First-principles data

Q: What does DFT (PBEsol) give for GaLuO3 (space group No. 12) (remark: doubtful)?
A: The reciprocal of the direction-averaged inverse hole effective mass is 1.276 m₀.

Q: What does DFT (PBEsol) give for RaAg2SiS4 (space group I222)?
A: The reciprocal of the direction-averaged inverse hole effective mass is 0.417 m₀.

Q: What does DFT (LDA) give for Al4ZnP4S (space group No. 160)?
A: The reciprocal of the direction-averaged inverse hole effective mass is 0.422 m₀.

Task: estimate the DFT (r2SCAN) result for SnThSe3 (space group No. 11).
Answer: reciprocal of the direction-averaged inverse hole effective mass 0.641 m₀, G_Hill 25.70 GPa, polycrystalline Young's modulus (Hill) 62.83 GPa, VRH Poisson's ratio 0.223 and longitudinal acoustic velocity (polycrystalline average) 3.252 km s⁻¹

Q: What does MVS give for ordered SrCaSi0.5Ge0.5 (space group No. 74) ((001) biaxial strain, ε_∥ = +3%, ε_⊥ = 0)?
A: The reciprocal of the direction-averaged inverse hole effective mass is 0.667 m₀.

Q: What does hybrid DFT (HSE06) give for LaNaK2F6 (space group No. 87) (biaxially strained by +0.75% in the (001) plane) (remark: doubtful)?
A: The reciprocal of the direction-averaged inverse hole effective mass is 4.471 m₀.

Q: What does DFT (LDA) give for CoKCs2C6N6 (space group No. 225) (remark: doubtful)?
A: The reciprocal of the direction-averaged inverse hole effective mass is 7.227 m₀.

Q: What does DFT (LDA) give for ordered CuZn0.5Cd0.5GaS3 (space group No. 1) (biaxially strained by -1.2% in the (001) plane)?
A: The reciprocal of the direction-averaged inverse hole effective mass is 0.386 m₀.

Task: estimate the DFT (PBEsol) result for ordered In0.375Ga0.5Al0.125P (space group No. 6) (shear strain of +2.25% between the [100] and [010] directions).
Answer: reciprocal of the direction-averaged inverse hole effective mass 0.203 m₀, total energy per atom referenced to zero strain 1.006 meV/atom and τ 0.647 GPa

Q: What does DFT (r2SCAN) give for ordered MgHf0.5Zr0.5N2 (space group No. 10) (biaxially strained by +1% in the (001) plane)?
A: The reciprocal of the direction-averaged inverse hole effective mass is 0.488 m₀, the total energy per atom referenced to zero strain is 3.257 meV/atom and the mean in-plane stress σ_∥ (positive = tensile) is 4.518 GPa.

Q: What does HSE06+D3 give for CIN (space group No. 129) (remark: doubtful)?
A: The reciprocal of the direction-averaged inverse hole effective mass is 1.834 m₀.

Task: estimate the mTASK result for alpha-sodium monouranate (shear strain of +4.5% between the [010] and [100] directions).
Answer: reciprocal of the direction-averaged inverse hole effective mass 3.152 m₀

Task: estimate the WC result for TlCs2Cl5 (space group No. 107) (-0.75% [110] uniaxial strain).
Answer: reciprocal of the direction-averaged inverse hole effective mass 2.498 m₀

Q: What does DFT (PBEsol) give for Cs4In4As3P (space group P1) (remark: doubtful)?
A: The reciprocal of the direction-averaged inverse hole effective mass is 1.381 m₀.

Task: estimate the DFT (r2SCAN) result for CaGe4O9 (space group No. 5) (biaxially strained by -0.5% in the (010) plane) (remark: doubtful).
Answer: reciprocal of the direction-averaged inverse hole effective mass 4.410 m₀

Q: What does r2SCAN+D3(BJ)-ATM give for C24H20Si (space group No. 114) ((110) biaxial strain, ε_∥ = +1%, ε_⊥ = 0)?
A: The reciprocal of the direction-averaged inverse hole effective mass is 2.879 m₀.